PET-OMAD-S+D3(BJ) (machine-learned potential) predicts that half-Heusler HfRhAs has a softest optical mode frequency at q = 0 (negative if unstable) of 182.3 cm-1.